Nb6BiTe [P4/nmm], H_i defect by r²SCAN (remark: in a cell of 32 atoms) -> binding energy of one added H atom 0.54 eV, volume that one added H atom takes up 3.1 Å³